1. CsOsBr6 (R-3m), external pressure of 1 GPa: HSE06 largest spin moment on one atom 2.184 μB
2. Pb3Ge5Se2Te6 (Cm): r2SCAN electron effective mass 0.41 electron masses
3. FeRu2Ga (Fm-3m), external pressure of 6 GPa: PBEsol elastic constant C12 220.4 GPa, elastic constant C44 161.4 GPa, largest spin moment on one atom 2.579 μB, Poisson's ratio (Hill average) 0.307, longitudinal speed of sound in a polycrystal 6.333 km/s, transverse speed of sound in a polycrystal 3.339 km/s
4. RbCdCO3H (P-6m2): r2SCAN (remark: doubtful) hole mass (harmonic mean over directions) 3.895 m_e